Computed values

ordered In0.5Ga0.5Y2N3 (Cm, monoclinic) by MACE-MPA-0 (machine-learned potential) -> enthalpy of formation -1.07 eV per atom
Ba4SbI5 (C2/m, monoclinic) by HSE06 hybrid DFT -> enthalpy of formation -1.92 eV per atom